compound & case & method & remark & result \\
\hline
the reaction Al(C2H5)2* + TiF4* → Al(C2H5)2F* + TiF3* on Al-terminated Al3Ti(110) & - & RPBE//rev-vdW-DF2 & further bonds break past the saddle & activation barrier from reactants adsorbed at infinite separation 0.72 eV \\
reaction Ru(EtCp)(dmpd)* → Ru(dmpd)* + (EtCp)* on Ru(0001) precovered with 1.3 (EtCp) per nm² & 1.59 nm² cell, dmpd: 2,4-dimethylpentadienyl & harmonic transition-state theory on rev-vdW-DF2 & this method missed its lab check on clean surfaces' barriers; any barrier to entering the layer is left out; DFT didn't follow the whole path; the saddle is mainly another motion than the bond's breaking; may be too fast, as any rise to the separated fragments isn't counted & common logarithm of the reaction probability per surface collision from the gas phase at 300 °C, layer blocking not included -3.8 \\